First-principles data

DFT-r2SCAN run on low-density a-InGaZnO4 model with ρ = 4.75 g·cm⁻³, In atom (neighbours O at 1.99, 2.05, 2.09 and 2.11 Å; nearest metal In at 3.21 Å; 3.85 Å from the defect) at interstitial H (charge +1; as a hydroxyl; nearest metals Ga at 2.4 Å, In at 2.7 Å, Ga at 3.3 Å, Zn at 3.5 Å and Ga at 3.7 Å) (remark: such values missed their lab check, which had only other elements; a learned potential made the glass) finished: indium-115 quadrupolar coupling C_Q = -318 MHz, electric field gradient asymmetry parameter = 0.71